Computed values

Calculations on hexagonal ScAlO3 (P63cm) with HSE06 hybrid DFT yield a ΔE_f of -3.43 eV/atom.
Calculations on rhombohedral Sr3LaP3 (R3c) with r2SCAN+rVV10 yield a wavenumber of the lowest optical phonon at the Γ point of 64 cm⁻¹, an ω_max(Γ) with LO–TO splitting of 305 cm⁻¹ and a mean infrared-active phonon frequency of 140 cm⁻¹.
Calculations on cubic AgScS2 (Fd-3m) with r2SCAN+rVV10 yield a crystal density of 4.71 g/cm³ and an energy of cohesion of 4.79 eV/atom.
With r2SCAN with independent particles and HSE06's gap, where absorption reaches 1 per μm, we obtain for bixbyite Sc2O3 (gap: HSE06, wavelength: 589, thickness: 500) (remark: 0.56 eV above the gap) an E(α = 1 μm⁻¹) of 6.29 eV.